1. ZrTaTi₂Ge₂ (space group No. 99): PET-OMat-S (machine-learned potential) elastic constant C44 80.35 GPa, Poisson's ratio (Hill average) 0.302